V2Ru (P-3m1, no. 164) | r2SCAN | enthalpy of formation: -0.28 eV atom⁻¹
Cs2ZnCl4 (Pnma) | r2SCAN+rVV10 | enthalpy of formation: -2.04 eV atom⁻¹ [experimental value: formation enthalpy -1.9847 eV/atom (298.2 K, solution calorimetry)]